Calculated properties

Ti$_{4}$ZnN$_{2}$ (space group Cmcm) | r²SCAN | crystal density 5.51 g/cm3 | formation energy ΔE$_{cp}$ relative to the most competing phases 16 meV/atom | cohesion energy 5.54 eV per atom | N(E$_{F}$) 0.34 per eV per atom